PET-MAD-S 1.6 (machine-learned potential) run on MgZnO₂ (P6̄m2, hexagonal) finished: cell volume per atom = 11 A^3/atom
TPSSh run on LiZrRhSn (F4̄3m, cubic) finished: theoretical smallest direct gap = 2.344 eV
AM05 run on InAl₂PAs₂ (I4̄m2, tetragonal), -2% [110] uniaxial strain finished: theoretical smallest direct gap = 1.160 eV
rMS-RPBEl run on KN₃ (R3̄m, rhombohedral) finished: theoretical smallest direct gap = 4.924 eV